First-principles data

[r2SCAN meta-GGA] Cd2Hg3Se2Te3 [Cm]: length of lattice vector a = 7.859 Å, length of lattice vector b = 4.538 Å, lattice parameter c = 18.68 Å
[DFT (PBEsol)] ScPt2Zn [P4/mmm]: lowest zone-center optical phonon frequency (negative if imaginary) = 102.0 cm^-1
[r2SCAN meta-GGA] YGa3Cu4O8 [C2/m]: formation energy from the elements = -1.72 eV atom⁻¹
[r2SCAN meta-GGA] InAlGa2P3As [Pm]: longitudinal acoustic velocity (polycrystalline average) = 5.796 km/s, aggregate shear-wave velocity VS = 3.320 km/s, ΘD (elastic) = 390.7 K
[HSE06 hybrid DFT] ScTeI, S substituting for Te in a sheet, 1 in 12 (remark: doubtful): E_vac − E_VBM = 5.76 eV
[r²SCAN+D3(BJ)-ATM] B2 VRu, Re_V defect, on 1 of 16 sublattice sites: substitution energy E_sub = 0.95 eV
[DFT (PBEsol)] YIr3 [C2/m], (100)-oriented surface, 12.9 Å slab: work function Φ = 4.47 eV
[HSE06 hybrid DFT] ordered PbS0.2Te0.8 [Immm]: volume per atom = 32.9 Å³ per atom
[DFT (PBEsol)] Al2GeSe [I-42d], P substituting for Se, 1 in 10: substitution energy E_sub = 0.99 eV
[SCAN+rVV10] In2GaP2Sb [I-4m2], (100) surface, 6.3 Å film (remark: doubtful): work function Φ = 4.67 eV
[DFT (PBEsol)] ordered YPTe0.25Se0.75 [Cm]: formation energy from the elements = -1.40 eV atom⁻¹
[DFT (PBEsol)] Ta5Nb3Ru [Imm2]: density of electronic states g(E) within roughly 0.4 eV on either side of the Fermi level = 0.988 states/eV per atom, excess enthalpy over a mechanical mixture of I4/mmm Ta8Ru and I4/mmm Nb8Ru = 5.044 meV per atom
[r2SCAN meta-GGA] Rb2AgPS4 [P-1], neutral V_S defect (site 2 of 4), 32 atoms/cell: largest displacement of a host atom = 0.848 Å
[DFT (PBEsol)] TiNb3Mo5 [Imm2]: density of electronic states g(E) within roughly 0.4 eV on either side of the Fermi level = 0.796 states/eV per atom, excess enthalpy over a mechanical mixture of I4/mmm Nb4Mo5 and I4/mmm Ti4Mo5 = 2.193 meV per atom
[HSEsol] BaSrZn2SiSn [P3m1], neutral Zn-on-Sn antisite, 24-atom cell: density of electronic states g(E) within roughly 0.4 eV on either side of the Fermi level = 0.281 states/eV per atom
[PET-OMAD-S (machine-learned potential)] Ta3B4 [Immm], Sn_Ta defect (7-fold site), on 1 of 15 sublattice sites: substitution energy E_sub = 5.09 eV